## a-SiO$_{2}$ slab with 4.1 surface OH per nm², reaction O-[C3H9Si]* + InCp → O-In* + [C3H9Si]C5H5 (InCp = (cyclopentadienyl)indium) at a full inhibitor layer of (dimethylamino)trimethylsilane (bound by SiMe3(NMe2) + H* → SiC3H9* + C2H7N; 2.8 per nm²), 1.45 nm² supercell
HSE06-D3(BJ)//r2SCAN+rVV10 results
remark: not checked against measurements; one patch of a glass that a learned potential made; the slab has a lower form
energy of the transition state with respect to the separated reactants: 2.09 eV
reaction barrier from the adsorbed state: 2.57 eV
energy change of reaction from isolated reactants to adsorbed products: 0.62 eV
overall reaction energy, separated reactants to separated products: 1.23 eV